Simulation summary

At the DD-PBE0 level, diffusion of the interstitial H along the Σ5 (310)[001] symmetric tilt grain boundary in diamond-cubic Si (net charge -1 e) (remark: not checked against measurements; no finite-size charge correction) shows a diffusion barrier along [001] of 0.49 eV, a diffusion barrier along [1-30] of 0.90 eV and an excess migration barrier over bulk for the easiest direction of 0.07 eV.

According to HSE06 on r2SCAN geometries, interstitial molybdenum diffusion in N2TaTi (I41/amd) (ordered phase of the alloy) (remark: not checked against measurements; a hybrid on so coarse a k-mesh is unreliable in a metal) has a diffusion barrier along [100] of 1.61 eV.

At the DFT-PBEsol level, interstitial tin diffusion in ferroelectric orthorhombic HfO2 (path: the lowest for long-range travel along one line, charge +4) (remark: depends on the cell's size; not checked against measurements) shows a migration energy ΔEm of 2.37 eV, a migration volume ΔVm = ∂Em/∂P of -1.6 Å³, a ∂Em/∂ε_biax in the (001) plane, tensile strain positive of 33 meV/% and a strain derivative of the migration barrier for uniaxial stress along [100] (tensile strain positive) of 1 meV/%.

According to DFT-PBEsol, interstitial silver diffusion in β-Ga2O3 (C2/m) (path: the lowest for long-range travel along one line, charge +1) (remark: not checked against measurements) has a migration energy ΔEm of 0.14 eV, a migration volume ΔVm = ∂Em/∂P of -0.2 Å³, a ∂Em/∂ε_biax in the (001) plane, tensile strain positive of -14 meV/% and a strain derivative of the migration barrier for uniaxial stress along [100] (tensile strain positive) of -8 meV/%.

According to RPBE, diffusion of the Al vacancy along the Σ3 (112)[1-10] symmetric tilt grain boundary in L12 Al3Sc (remark: not checked against measurements) has a diffusion barrier along [1-10] of 0.88 eV, a diffusion barrier along [11-1] of 0.75 eV, an excess migration barrier over bulk for the easiest direction of -0.16 eV and a migration barrier in the easiest direction minus the bulk's, plus the segregation energy of -0.36 eV.

According to DFT-r2SCAN, interstitial copper diffusion in zircon-type O4SiZr (path: the lowest for long-range travel along one line, charge +1) (remark: not checked against measurements) has a migration energy ΔEm of 0.04 eV, a migration volume ΔVm = ∂Em/∂P of 0.3 Å³, a ∂Em/∂ε_biax in the (001) plane, tensile strain positive of -12 meV/%, a (∂Em/∂ε)_min over orientations, uniaxial stress along [100], tension positive of -7 meV/% and a maximum strain derivative of the migration barrier over orientations, uniaxial stress along [100] (tensile strain positive) of -4 meV/%.

According to RPBE, the Si vacancy on the Si/Zr-terminated (001) surface of C49 ZrSi2 (ideal, unreconstructed surface) (remark: the same calculation in r2SCAN missed its lab check on pure metals' adatoms; this ideal face wouldn't be stable in equilibrium) has a diffusion barrier Em along [100] of 0.88 eV, an activation energy Q for [100] diffusion, formation plus migration, at exact stoichiometry and 300 °C of 1.72 eV and a hopping barrier along [100] measured from the deepest metastable state on the hop path of 0.57 eV.

According to DFT-HSE06, interstitial nitrogen diffusion in A-type La2O3 (path: the lowest for long-range travel within one plane, charge +3) (remark: not checked against measurements) has a migration energy ΔEm of 0.48 eV, a migration volume ΔVm = ∂Em/∂P of 0.0 Å³, a ∂Em/∂ε_biax in the (001) plane, tensile strain positive of 27 meV/%, a (∂Em/∂ε)_min over orientations, uniaxial stress along [100], tension positive of -6 meV/% and a maximum strain derivative of the migration barrier over orientations, uniaxial stress along [100] (tensile strain positive) of 15 meV/%.

According to DFT-PBEsol, interstitial magnesium diffusion in zinc-blende BN (path: the lowest for long-range travel, charge +2) (remark: not checked against measurements) has a migration energy ΔEm of 1.35 eV, a migration volume ΔVm = ∂Em/∂P of 3.4 Å³, a ∂Em/∂ε_biax in the (001) plane, tensile strain positive of -127 meV/%, a (∂Em/∂ε)_min over orientations, uniaxial stress along [110], tension positive of -196 meV/% and a maximum strain derivative of the migration barrier over orientations, uniaxial stress along [110] (tensile strain positive) of 68 meV/%.

According to DFT-r2SCAN, Al_Pt–V_Pt defect complex in Al2Pt (Fm-3m) (remark: this method missed its lab check on diffusion in compounds; a lower path may exist) has a migration energy ΔEm of 2.33 eV and an Ea of diffusion including the defect formation energy, stoichiometric compound at 300 °C of 5.50 eV.

At the DFT-r2SCAN level, interstitial nitrogen diffusion in zircon-type HfO4Si (path: the lowest for long-range travel along one line, charge -3) (remark: not checked against measurements) shows a migration energy ΔEm of 1.67 eV.

At the RPBE level, the Mo vacancy on Al-terminated A15 Mo3Al(111) (ideal surface with the energetically preferred termination) (remark: the same calculation in r2SCAN missed its lab check on pure metals' adatoms; its lowest form is Al vacancy plus 2 × Al on Mo's site plus Mo on Al's site; a lower path may exist; uses lower magnetic states in which it wasn't relaxed; this ideal face wouldn't be stable in equilibrium) shows a migration activation energy of 2.64 eV and a migration barrier counted from the lowest metastable state on its path of 1.92 eV.

According to DFT-HSE06, interstitial phosphorus diffusion in CaF2 (Fm-3m) (path: the lowest for long-range travel within one plane, charge -1) (remark: not checked against measurements) has a migration energy ΔEm of 0.23 eV.

At the DFT-r2SCAN level, interstitial gold diffusion in AlN (path: the lowest for long-range travel within one plane, charge +1) (remark: not checked against measurements) shows a migration energy ΔEm of 1.25 eV, a migration volume ΔVm = ∂Em/∂P of 2.0 Å³, a ∂Em/∂ε_biax in the (001) plane, tensile strain positive of -75 meV/%, a (∂Em/∂ε)_min over orientations, uniaxial stress along [100], tension positive of -32 meV/% and a maximum strain derivative of the migration barrier over orientations, uniaxial stress along [100] (tensile strain positive) of -15 meV/%.

According to DFT-PBEsol, B migration by the interstitial mechanism in Ni (Fm-3m) (path: the lowest for long-range travel) has a migration energy ΔEm of 1.55 eV.

According to RPBE, the Cu vacancy on Al-terminated C2/m CuAl(11-1) (top atoms rearranged to the lowest-energy geometry found in the as-cut cell, unit cell with β = 125°) (remark: the same calculation in r2SCAN missed its lab check on pure metals' adatoms; a lower path may exist; another, rearranged cut of this plane is lower; this form of the face wouldn't be stable in equilibrium) has a diffusion barrier Em along [1-10] of 1.25 eV and a hopping barrier across [1-10] of 1.41 eV.

According to HSE06 on r2SCAN geometries, vacancy-assisted silicon migration in CTa (Fm-3m) (substitutional on the C site, paired with V_C) (remark: not checked against measurements; a hybrid on so coarse a k-mesh is unreliable in a metal; activation energies built on it missed their lab check) has a migration barrier in all three dimensions of 3.33 eV and a highest saddle-point energy for solute jumps, relative to the most stable solute–vacancy pair of 3.33 eV.

According to DFT-PBEsol, a La(i) center in LaSi2 (I41/amd) (remark: the same calculation in r2SCAN missed its lab check on diffusion in compounds; its lowest form is La on Si's site plus Si interstitial; a lower path may exist) has a basal-plane migration energy of 0.88 eV, an activation energy for diffusion in the basal plane (formation + migration), stoichiometric crystal at 300 °C of 7.87 eV, a basal-plane migration barrier relative to the lowest metastable state on the path of 0.35 eV, an Em along c of 1.10 eV, a defect formation energy plus migration barrier along the c axis, stoichiometric crystal at 300 °C of 8.09 eV and a migration barrier along the c axis relative to the lowest metastable state on the path of 0.82 eV.

According to HSE06 on r2SCAN geometries, interstitial copper diffusion in CZr (Fm-3m) (remark: not checked against measurements; a hybrid on so coarse a k-mesh is unreliable in a metal) has a migration barrier in all three dimensions of 1.33 eV.

According to DFT-r2SCAN, interstitial molybdenum diffusion in CTa2 (P-3m1) (remark: not checked against measurements) has a migration energy in the (001) plane of 2.76 eV, an upper bound on the migration barrier for three-dimensional diffusion of 3.68 eV and a solution energy at the highest saddle point, relative to bulk Mo of 10.41 eV.

According to DFT-r2SCAN, Pt migration by the vacancy mechanism in TiAl3 (I4/mmm) (on Al's site, paired with a vacancy of Al) (remark: not checked against measurements; an upper bound; activation energies built on it missed their lab check) has a migration energy in the (001) plane of 1.62 eV, an upper bound on the migration barrier for three-dimensional diffusion of 2.04 eV and a highest saddle-point energy for solute jumps, relative to the most stable solute–vacancy pair of 1.60 eV.

According to DFT-r2SCAN, diffusion of the Ni self-interstitial along the (110) twin boundary in MnP-type NiSi (remark: not checked against measurements) has a diffusion barrier along [001] of 1.28 eV.

According to DFT-r2SCAN, the Y vacancy on Al-terminated D019 Al3Y(10-11) (ideal cut, lowest-energy termination) (remark: this method missed its lab check on pure metals' adatoms; its lowest form is Al vacancy plus Al on Y's site; a lower path may exist; this ideal face wouldn't be stable in equilibrium) has a hopping barrier across [010] of 3.80 eV, an activation energy for diffusion perpendicular to [010] (formation + migration), stoichiometric crystal at 300 °C of 4.20 eV and a barrier height for diffusion across [010] (lowest metastable state on the path taken as zero) of 3.39 eV.

According to DFT-PBEsol, diffusion of the Si self-interstitial along the metastable form of the coincidence interface of Si-terminated NiSi2(111) with N-terminated TiN(111) (7:12 surface unit cells, twist angle 10.9°, in-plane strain in TiN of -2.8% and -2.8%) (remark: the same calculation in r2SCAN missed its lab check; an idealized interface; a path might leave an antisite behind; the clean interface may be only metastable) has a diffusion barrier along [-101] of 1.38 eV and a diffusion barrier along [1-21] of 1.38 eV.

At the DFT-PBEsol level, O migration by the vacancy mechanism in rock-salt ZrN (Fm-3m) (path: the lowest for long-range travel, on N's site, paired with a vacancy of N) (remark: not checked against measurements) shows a migration energy ΔEm of 3.63 eV.

At the RPBE level, the Ru adatom on Al/Ru-terminated Os2Al3-type Ru2Al3(103) (ideal cut, lowest-energy termination) (remark: the same calculation in r2SCAN missed its lab check on pure metals' adatoms; a lower path may exist; uses lower magnetic states in which it wasn't relaxed) shows a hopping barrier across [010] of 2.11 eV and an activation energy for diffusion perpendicular to [010] (formation + migration), stoichiometric crystal at 300 °C of 2.86 eV.

According to DFT-r2SCAN, interstitial boron diffusion in beta-N4Si3 (P63/m) (path: the lowest for long-range travel along one line, charge +1) (remark: not checked against measurements) has a migration energy ΔEm of 0.88 eV, a migration volume ΔVm = ∂Em/∂P of 6.5 Å³, a ∂Em/∂ε_biax in the (001) plane, tensile strain positive of -232 meV/%, a (∂Em/∂ε)_min over orientations, uniaxial stress along [100], tension positive of -183 meV/% and a maximum strain derivative of the migration barrier over orientations, uniaxial stress along [100] (tensile strain positive) of 69 meV/%.

At the PBEsol on r2SCAN geometries level, interstitial gold diffusion in NTi2 (P42/mnm) (remark: not checked against measurements) shows a diffusion barrier along [001] of 0.59 eV, a migration barrier in all three dimensions of 2.29 eV and a solution energy at the highest saddle point, relative to bulk Au of 5.37 eV.

At the RPBE on r2SCAN geometries level, vacancy-assisted zinc migration in MoSi2 (I4/mmm) (substitutional on the Si site, paired with V_Si) (remark: not checked against measurements; activation energies built on it missed their lab check) shows a migration energy in the (001) plane of 0.48 eV, an upper bound on the migration barrier for three-dimensional diffusion of 1.27 eV and a highest saddle-point energy for solute jumps, relative to the most stable solute–vacancy pair of 0.33 eV.

At the DFT-r2SCAN level, Mo migration by the vacancy mechanism in Ru (P63/mmc) (on Ru's site, paired with a vacancy of Ru) (remark: not checked against measurements) shows a migration barrier in all three dimensions of 2.33 eV, a highest saddle-point energy for solute jumps, relative to the most stable solute–vacancy pair of 1.59 eV and a solute–vacancy binding energy (positive = attractive) of 0.02 eV.

According to DFT-r2SCAN, the molybdenum–vacancy pair moving on the copper sublattice in Cu (path: the lowest for long-range travel) has a migration energy ΔEm of 0.82 eV.

According to DFT-PBEsol, atomic Al adsorbed on the Sc-terminated (100) surface of Al2Sc (Strukturbericht C15) (ideal surface with the energetically preferred termination) (remark: the same calculation in r2SCAN missed its lab check on pure metals' adatoms; this ideal face wouldn't be stable in equilibrium) has a migration barrier Em along the slower of two orthogonal in-plane axes of 1.14 eV and an activation energy for migration along the faster of two orthogonal surface axes of 1.04 eV.